Computed values

Cd3HgS2Se2 (space group R3m) by PET-OMat-S (machine-learned potential) => modulus of rigidity (Hill average) 16.01 GPa, VRH-averaged elastic modulus E 43.19 GPa, elastic stiffness constant C11 73.94 GPa, elastic stiffness constant C12 36.41 GPa, elastic stiffness constant C13 32.04 GPa, elastic stiffness constant C33 78.77 GPa
LaZrAg2Sb2 (lanthanum zirconium silver antimonide) (space group P-3m1) by r2SCAN => density of states within about 0.2 eV of the Fermi energy 0.489 states/eV per atom, intraband plasma frequency ω_p (isotropic average) 3.078 eV, in-plane Drude plasma frequency 2.727 eV, Drude ħω_p (c-axis component) 3.681 eV, direction-averaged resistivity scaling figure of merit (ρ_0λ) 22.52 10⁻¹⁶ Ω m², basal-plane ρλ 29.81 10⁻¹⁶ Ω m²
BAlNAs (space group R3m) by PBEsol => mean atomic volume 12.4 Å^3/atom
Pb5S2Te3 (space group C2/m) by PET-OMat-S (machine-learned potential) (remark: without LO-TO splitting) => top zone-centre optical mode 203 cm-1